Calculations on Mg2CdZn4O7 [Cm] with mBEEF yield a calculated largest energy gap near the Fermi level of 1.728 eV and a calculated energy gap between occupied and unoccupied states of 1.728 eV.